Computed values

Q: What does PBEsol ΔSCF on r²SCAN+rVV10 geometries give for a C atom (in C5H4; bonded to 2 C, and to 3 Ru of the surface) of the adsorbed product of the step C5H5* → C5H4* + H* (earlier: Cp is adsorbed alone) on uncovered (0001) face of ruthenium (adsorbed at a surface density of 0.99 × 10¹⁴ per cm²) (remark: its lab check passed, but had no case like this; the product may have lower forms)?
A: The BE(C 1s) relative to the Fermi edge with single-line experimental calibration is 283.98 eV.

Q: What does HSE06 ΔSCF on r²SCAN+rVV10 geometries give for a C atom (bonded to 3 H and Ga; one of 3 alike) of gaseous trimethylgallium (GaMe3) (molecule in isolation) (remark: its lab check passed, but lacked some of these elements)?
A: The C 1s binding energy (referenced to the vacuum level, calibrated to one measured line) is 289.60 eV and the C 1s XPS peak shift in binding energy, referenced to C with 4 bonded H neighbours in CH4 vapour is -1.25 eV.

Task: estimate the HSE06 ΔSCF on r²SCAN+rVV10 geometries result for a C atom (in a molecule with no bond to the surface; bonded to 2 H, C and Ru; one of 2 alike) of intact adsorbed (2,4-dimethylpentadienyl)(ethylcyclopentadienyl)ruthenium on amorphous SiO2 with 4.1 OH per nm² (coverage 0.69 per nm²) (remark: its lab check passed, but had no case like this; one small patch, and a learned potential made the glass; the surface is metastable, as it has a lower form).
Answer: C 1s core-level binding energy (CLBE, from the surface's pre-adsorption vacuum level, aligned to one measured peak) 289.28 eV

Q: What does PBEsol ΔSCF on r²SCAN+rVV10 geometries give for a C atom (bonded to 2 O and C, and to N of the surface) of intact adsorbed acetic acid on aminated monoclinic HfO2(001), with 3.8 bridging NH2 and 3.8 bridging OH per nm² (coverage 0.95 per nm²) (remark: its lab check passed, but had no case like this; the surface is metastable, as it has a lower form; at best metastable, as a reacted form is lower; a bond of the surface opens)?
A: The C 1s core-level binding energy (CLBE, from the surface's pre-adsorption vacuum level, aligned to one measured peak) is 293.52 eV.